DFT results

tetragonal SrSc2In3 (P4/mmm) / DFT (r2SCAN) / real part of the relative permittivity at 633 nm -2.0 / imaginary permittivity ε″ at 633 nm 21
cubic LiCu2Si (Fm-3m) / DFT (r2SCAN) / real part of the relative permittivity at 633 nm -3.1 / imaginary permittivity ε″ at 633 nm 1.8